DFT results

According to RPBE, palladium interfacial diffusion at the coincidence-lattice interface of Cu(111) against Si3N4(0001) in its β phase (matched at 9:1 surface cells, rotated by 0°, Si3N4 strained by -0.3% and -0.3%) (remark: the same calculation in r2SCAN missed its lab check; an idealized interface) has a segregation energy referenced to the solute's lowest-energy site in bulk Cu (negative values favor segregation) of -0.12 eV.
At the RPBE level, Hf migration along the fcc Cu Σ11 (113)[1-10] symmetric tilt GB (remark: the same calculation in r2SCAN missed its lab check) shows a segregation energy referenced to the solute's lowest-energy site in bulk Cu (negative values favor segregation) of -0.32 eV.
At the DFT (PBEsol) level, N diffusion along the Cu(111)/O-terminated α-quartz SiO2(0001) coincidence interface (matched at 4:1 surface cells, rotated by 0°, SiO2 strained by 2.8% and 2.8%) (remark: the same calculation in r2SCAN missed its lab check; an idealized interface; some host atoms leave their sites in the lowest form) shows a segregation energy referenced to the solute's lowest-energy site in bulk Cu (negative values favor segregation) of -0.70 eV.
According to DFT (PBEsol), Zn diffusion along the coincidence interface of Cu(001) with TiN(001) (matched at 13:9 surface cells, rotated by 33.7°, TiN strained by 1.5% and 1.5%) (remark: the same calculation in r2SCAN missed its lab check; an idealized interface) has a segregation energy referenced to the solute's lowest-energy site in bulk Cu (negative values favor segregation) of -0.13 eV.
According to r2SCAN+rVV10, Cl diffusion along the coincidence interface of Cu(111) with two sheets of graphene (matched at 12:13 surface cells, rotated by 16.1°, graphene strained by -1.5% and -1.5%) (remark: the same calculation in r2SCAN missed its lab check; an idealized interface) has a segregation energy referenced to the solute's lowest-energy site in bulk Cu (negative values favor segregation) of -2.37 eV.